{"formula": "Ga2SeS", "sg": "R3m", "case": "sheet, 2 layers", "xc": "MACE-MPA-0+D3(BJ) (machine-learned potential)", "cleavage energy Ecl [J m-2]": 0.3}
{"formula": "MoReS4 (molybdenum rhenium sulfide)", "sg": "C2/m, monoclinic", "case": "ultrathin sheet, 3 layers", "xc": "PBE+D3(BJ)", "cleavage energy Ecl [J m-2]": 0.6}
{"formula": "2H-GaS", "case": "ultrathin sheet, 2 layers", "xc": "PET-OMat-S+D3(BJ) (machine-learned potential)", "cleavage energy Ecl [J m-2]": 0.3}
{"formula": "SeTeW", "sg": "P-3m1, trigonal", "case": "ultrathin sheet, 3 layers", "xc": "PBE+D3(BJ)", "cleavage energy Ecl [J m-2]": 0.6}